First-principles data

B2GP-PLYP-D3(BJ)//ωB97X-D3(BJ) gives gaseous PdCl2 (name: palladium dichloride) (remark: the singlet is spin-contaminated, so the true gap is probably about twice this) an electronic energy of the singlet state with respect to the triplet state of 0.14 eV.
RPBE ΔSCF on r²SCAN+rVV10 geometries predicts that a C atom (in C6H15O3Si; bonded to 3 H and C; 2.7 Å above the adsorbate-free surface's top heavy atom) of reacted Si(OEt)4 (split into C6H15O3Si (on Ir and O) and C2H5O (on Ir)) on Ir(111), with a quarter layer of O in fcc hollows (2×2) (coverage 0.98 per nm²) (remark: not checked against measurements; other products may be lower) has a core-level C 1s binding-energy shift (relative to C bonded to 3 H and C in gaseous Si(OEt)4, after adding the adsorbate-free surface's work function) of -0.71 eV.
rev-vdW-DF2 gives an ordered monolayer of the alkyne C6H10 (R-C≡CH → RCC* + ½ H2, R = butyl) on clean Cu(111) (areal density 3.64 nm⁻², 1-molecule supercell) a number of gauche dihedrals in the tail chains of 0 per cell, an avg. no. of bonds to substrate of 4 per molecule and an average C–Cu bond length (molecule–surface) of 2.13 Å.
PBEsol predicts that the band of the bend of GeH bonded to Ge and two Si (2 modes per cell) at the reacting site after the step PH3(g) → PH2* + H* (at the two atoms of one dimer (bare Ge and bare Ge)) on clean Si(001)-(2×1) surface (A_cell = 2.4 nm²) (remark: not checked against measurements; the product may have lower forms; rough, from few k-points) has a per-cell infrared absorption intensity summed over x and y in the surface plane of 850 km/mol.
r²SCAN+rVV10 gives m-HfO2(-111), initially bare, θ(HBr) = 10.7 nm⁻² (A = 1.31 nm² per surface cell) (remark: a rebuilt layer, which a real surface needn't reach) a broken back-bond count per simulation cell of 6.
HSE06-D3(BJ)//r²SCAN+rVV10 with a ωB97M-V cluster correction predicts that the etch step (*Ge)2(*GeH)GeH + H2(g) → (*Ge)(*GeH)GeH2 + *GeH (H2 breaking the Ge-Ge back bond) on Ge(100)-(2×1):H with one H per dimer atom (1.28 nm² slab model) (remark: not checked against measurements) has an E_ads = E(surface + reactant) − E(surface) − E(reactant) of -0.08 eV and a relative energy of the product (separated reactants = 0) of 0.71 eV.
PBEsol (partly with r²SCAN force constants) + T-matrix and Boltzmann transport gives W_C in diamond (carbon) (charge-neutral, N↑ − N↓ = 2) (remark: the same calculation in r2SCAN missed its lab check; leaves out scattering by the defect's spin or reorientation; from a small supercell, whose images affect the defect strongly) a κL at 300 K with 1 × 10¹⁷ defects/cm³ of 2300 W/(m K), a lattice thermal conductivity κL (300 K, 1e18 defects/cm³) of 2120 W/(m K), a phonon thermal conductivity at 300 K and a defect density of 1 × 10¹⁹ cm⁻³ of 1370 W/(m K) and a κL at 300 K with 1 × 10²⁰ defects/cm³ of 403 W/(m K).
PBEsol gives HfO2 with vanadium on 12.5% of its cation sites and charge-compensating vacancies on 3.12% of its cation sites, in the polar orthorhombic Pca2_1 phase (zero stress, one Hf27V4O64 special quasirandom structure (SQS)) (remark: not checked against measurements) an orientationally averaged ε∞ of 5.50.
rev-vdW-DF2 predicts that SiH3SiHSiH3 adsorbed on Ru/Si-terminated CsCl-type RuSi(110) precovered with 1.2 dmbd per nm² (1.7 nm² cell, dmbd: 2,3-dimethylbutadiene) (remark: this method missed its lab check on clean surfaces; a bond is so stretched that an adsorbate may be little more than its pieces; an adsorbed state may be short-lived; the clean surface's cell may differ in width) has a coverage-induced change in adsorption energy from the clean surface (positive if weaker) of 0.46 eV.
r²SCAN with a full core hole gives an O atom (neighbours Ga at 1.92 Å (which has 5 O), In at 2.05 Å (5 O), In at 2.13 Å (5 O)) in amorphous 10:1:1 indium-gallium-zinc oxide (quenched structure 2, no defects, broadening of 1 eV, energy axis shifted so the ZnO peak matches experiment) (remark: not checked against measurements; a learned potential made the glass) a X-ray absorption cross-section σ at O K-edge peak 1 of 4 of 0.98 Mb, an O K-edge absorption cross section at the 2nd of 4 peaks of 0.75 Mb, a photoabsorption cross-section σ at the 3rd of 4 O K-edge peaks of 0.61 Mb and a σ_peak (O K-edge, peak 4 of 4) of 0.45 Mb.
r2SCAN gives an O atom (bonded to 1 In and 3 Zn; 2.88 Å from the defect) at an O vacancy holding one H (charge -1; as H on metal; the missing O was bonded to 1 Ga and 2 Zn; nearest metals Zn at 1.9 Å, Ga at 2.0 Å, Zn at 2.1 Å, Ga at 2.6 Å and Zn at 2.9 Å) in amorphous InGaZnO4 (remark: not checked against measurements; a learned potential made the glass; metals trap two of the electrons, and in HSE06 such forms are almost never as stable as charge +1; includes a lasting rearrangement of the glass; without the cell's charged background, about 0.2 eV higher per unit of positive charge; with the core hole its sign may differ) an O 1s BE shift (initial state only) vs. mean O BE of the defect-free film of 0.60 eV and an O 1s binding energy shift in the initial-state approximation, relative to the same atom without the defect of 0.28 eV.
PBE0-D3(BJ)/SMD//B3LYP-D4 gives the splitting of the silicon model compound Si(OH)2F-SiH3 at the Si-Si bond by HF in water (3 extra explicit H2O, [etchant] = 1 M, associative alternative to the lowest pathway found) (remark: this method missed its lab check) an activation free energy at 25 °C (largest rise from the reactants or any earlier minimum) of 87.4 kJ/mol.
r²SCAN ΔSCF gives an O atom (neighbours Ga at 1.88 Å (which has 4 O), Zn at 1.96 Å (3 O), Zn at 2.06 Å (4 O), Zn at 2.17 Å (4 O); 2.98 Å from the defect) at an O vacancy holding one H (charge -1; as H on metal; the missing O was bonded to 1 In, 1 Ga and 2 Zn; nearest metals Zn at 2.0 Å, Ga at 2.0 Å, In at 2.1 Å, Zn at 2.3 Å and Zn at 3.4 Å) in amorphous 1:1:2 indium-gallium-zinc oxide (remark: not checked against measurements; a learned potential made the glass; it may ionize in a larger cell; metals trap two of the electrons, and in HSE06 such forms are almost never as stable as charge +1; without the cell's charged background, about 0.2 eV higher per unit of positive charge) an O 1s binding energy relative to the average for oxygen in the defect-free film of 0.68 eV.
HSE06 on r²SCAN geometries gives a Zn atom (bonded to 4 O; 1.98 Å from the defect) at an O vacancy (charge +2; the missing O was bonded to 1 Ga and 2 Zn; nearest metals Zn at 2.0 Å, Ga at 2.0 Å, Zn at 2.5 Å, Zn at 3.2 Å and Ga at 3.2 Å) in non-crystalline Ga-Zn oxide of metal composition Ga:Zn = 1:5 (remark: such values missed their lab check; a learned potential made the glass) a zinc-67 quadrupolar coupling C_Q of 22.3 MHz.
ωB97M-V//ωB97X-D3(BJ) gives gaseous Li (name: lithium atom) (remark: not checked against measurements) an EA_adiab of 0.47 eV.
PBEsol gives Cr on Co's site in fluorite-type CoSi2 (Fm-3m) (remark: not checked against measurements) a maximum ∂E_form/∂ε over orientations, uniaxial tension along [100] with lateral relaxation of 52 meV/%.
r²SCAN+rVV10 gives BuOH adsorbed on α-cristobalite SiO2(101) with 4.9 single silanols per nm² (0.61 intact molecules per nm²) a Bader charge on the adsorbate (net, positive for electron loss) of 0.04 e and a vacuum-level change caused by the adsorbate of -0.33 eV.
r²SCAN+rVV10 on rescaled rev-vdW-DF2 geometries predicts that Al in place of one Ni atom 0.2 Å below the Al/Ni-terminated NiAl(110) surface (remark: the same calculation in rev-vdW-DF2 missed its lab check on pure metals) has an Al-on-Ni substitutional formation energy E_form with chemical potentials from the elemental solids (Ni ferromagnetic) of 0.39 eV and an E_seg (vs. equivalent site 4.2 Å deep, negative when this site is preferred) of -1.30 eV.
optB88-vdW//rev-vdW-DF2 predicts that the cyclic surface species cyclo[CH2CH2CH2CH2CH2CH2CHCH] on the mixed aluminum/iridium-terminated IrAl(110) face (remark: the same calculation in rev-vdW-DF2 missed its lab check) has an adsorbate binding energy (negative = attractive) of -1.55 eV and an E_form using CH4 gas and H2 gas as references of 5.27 eV.
r²SCAN molecular dynamics gives the recoil ejection of NH from the surface of β-Si3N4(0001) with 6.0 Si-H and 6.0 NH per nm² (T = 0 K, supercell area 1.50 nm², outward normal recoil of the whole NH species, with its N atom 1.22 Å deeper than the topmost atom and 2 N–Si bonds to the surface) (remark: not checked against measurements) an estimated asymptotic outward kinetic energy of NH for an initial recoil energy of 11.21 eV of 0.21 eV, an estimated asymptotic outward kinetic energy of NH for an initial recoil energy of 11.89 eV of 1.72 eV and an estimated asymptotic outward kinetic energy of NH for an initial recoil energy of 13.29 eV of 3.81 eV.
PBE0-D3(BJ)//ωB97X-D3(BJ) gives the O2CH⁻ + In DEA channel of gaseous In(O2CH) (remark: not checked against measurements) a thermochemical threshold at 0 K of 0.96 eV.
HSE06 ΔSCF on r²SCAN+rVV10 geometries predicts that a Zr atom (bonded to 4 Cl, and to O of the surface) of intact adsorbed ZrCl4 on pristine MgO(100) (θ = 0.71 nm⁻²) (remark: not checked against measurements; a bond of the surface opens; less sure, as electrons probably drifted into a level that the hole pulls down; less sure for a transition metal in a compound) has a ΔBE(Zr 3d5/2) vs. gas-phase ZrCl4 (reference Zr bonded to 4 Cl) of -2.40 eV.
RPBE gives a contact between two (001) faces of CoSi in the B20 structure with 28.6 oxygen atoms per square nanometer in between (layers listed bottom to top, close-packed directions aligned) (remark: the same calculation in r2SCAN missed its lab check; an idealized interface; the parted faces rebuild; a lower structure may exist) a W_sep (weakest cleavage plane) of 0.42 J/m².
harmonic transition-state theory on optB88-vdW//rev-vdW-DF2 gives the elementary step CH2CH* + * → CH2C* + H* on Mo(110) (remark: the same calculation in rev-vdW-DF2 missed its lab check on barriers) a log10 of the forward rate constant in s⁻¹ at 200 °C of 7.1, a log10 of the forward rate constant in s⁻¹ at 300 °C of 8.3, a log10 of the forward rate constant in s⁻¹ at 400 °C of 9.1 and a log10 of the reverse reaction rate per site in s⁻¹ at unit coverages and 300 °C of 5.5.
r²SCAN+rVV10 predicts that wurtzite GaN containing 16.7 at.% lanthanum relative to total cations (film orientation (0001), biaxial strain +3%, one Ga40La8N48 SQS, switching path: uniform, via layered hexagonal) (remark: this method missed its lab check; real films switch at far lower fields) has an intrinsic coercive field from the maximum slope of the switching path, forward of 31.8 MV/cm and a homogeneous-switching coercive field from the path's steepest slope, backward of 31.6 MV/cm.
scalar-relativistic PBE0 gives the isolated neutral Ar–Re diatomic system (most stable electronic state found, E = 0 for the dissociated atoms) (remark: not checked against measurements) a V(r = 0.3 Å) of 7808.4 eV, a V(r = 0.35 Å) of 5223.2 eV, a V(r = 0.4 Å) of 3605.8 eV, a V(r = 0.45 Å) of 2535.6 eV, a V(r = 0.5 Å) of 1821.9 eV and a V(r = 0.6 Å) of 1008.7 eV.
HSE06+rVV10 on r²SCAN+rVV10 geometries gives one Li adatom on free-standing monolayer 1H-MoS2 with two S vacancies, one per face at the closest possible separation, under 4% biaxial tensile strain (remark: the same calculation in r2SCAN+rVV10 missed its lab check) a −ΔE_ads at the most stable site, relative to the free atom of 3.16 eV, an ETS − E_free atom for penetration through the sheet of -1.40 eV, a relative energy of the deepest site (zero: adatom on pristine sheet) of -0.53 eV and a saddle-point energy for permeation through the sheet, relative to an adatom on the pristine sheet of 1.23 eV.
PBE0-D3(BJ)//ωB97X-D3(BJ) predicts that the reaction H2Se(g) + e⁻ → SeH⁺(g) + H⁻(g) + e⁻ (remark: not checked against measurements) has a thermochemical threshold at 0 K of 12.43 eV.
r²SCAN on r²SCAN+rVV10 geometries predicts that an O atom (in C9H21O6Ti; bonded to H and O; donating an H bond to O) of the adsorbed product of the step O-Ti(OiPr)3* + O3 → O-Ti(OiPr)2(OCMe2-OOOH)* (earlier: Ti(OiPr)4 binds at O-H and loses OiPr as iPrOH) on hydroxylated anatase TiO2(001) at a terminal OH coverage of 4.7 nm⁻² (θ = 0.78 nm⁻²) (remark: the real surface's full reconstruction is left out; the product may have lower forms; less sure, as electrons probably drifted into a level that the hole pulls down) has an O Bader charge (core-hole state, incl. hole charge) of -0.34 e and an increase in the adsorbate's Bader electron population with the core hole (an overestimate of the charge transfer) of 0.13.
r2SCAN gives wurtzite AlN containing 8.33 at.% scandium relative to total cations (film orientation (0001), biaxial strain 0%, one Al44Sc4N48 SQS, switching path: uniform, via layered hexagonal) (remark: not checked against measurements) a switching barrier Eb of 385.3 meV per formula unit and a ΔE between final and initial polarization states, E_final − E_initial, with dopants kept on their original sites of 0.0 meV per formula unit.
HSE06-D3(BJ)//r²SCAN+rVV10 gives the reaction SiHCl3(g) → SiHCl2* + Cl* (dissociative adsorption; SiHCl2 goes to the As atom and Cl to the Si atom) at the two atoms of one dimer (bare Si and bare As) on H/Si(001)-(2×1), H-covered everywhere but the reaction site (lateral cell area of 2.36 nm²) (remark: not checked against measurements; its electronic state is in doubt) a product energy referenced to the separated reactants of -0.63 eV.
r²SCAN+rVV10 gives Pt adatom on a free-standing graphene monolayer with one missing C atom (as adsorbed) (remark: this method missed its lab check) an absolute out-of-plane displacement from the sheet mid-plane of 1.30 Å.